- tetragonal perovskite SrTaNO₂: PET-MAD-S 1.6 (machine-learned potential) volume 13.0 A^3/atom